compound	symmetry	case	method	remark	result
MoNi4	I4/m	-	DFT-r2SCAN	-	ΔHf 0.0 eV atom⁻¹
γ′-Ni₃Al	-	-	SOGGA	without LO-TO splitting	ω_max(Γ) 353 cm-1
La3MoO6	R-3	-	DFT-PBEsol	not the ground state; doubtful: two programs disagree under PBEsol	max. atomic spin moment ms 1.861 μ_B
LiBa₄CuC₂O₁₀	I4̄2m	-0.75% strain applied along the [100] axis	DFT-PBEsol	-	strain energy 0.300 meV per atom; uniaxial tensile stress (negative in compression) -0.940 GPa
FrBrCl	C2/m	at 4 GPa	DFT-r2SCAN	without LO-TO splitting	ω_max(Γ) 262 cm-1
RuNiP	F4̄3m	-	BEEF-vdW	-	DOS within ~0.4 eV of EF 0.562 states/eV per atom
B₂S₃	Cmc2₁	+0.5% strain applied along the [100] axis	DFT-r2SCAN	-	softest optical mode frequency at q = 0 (negative if unstable) 161.0 cm-1; mean electronic dielectric constant ε∞ 6.678; direction-averaged n(0) 2.584
InGeGaTe3	I4mm	+2% biaxial strain in the (100) plane, other dimensions held	r2SCAN+SOC	doubtful: the average over energy may be far from the value at the Fermi level itself, and can even change the other way	DOS within ~0.2 eV of EF 0.353 states/eV per atom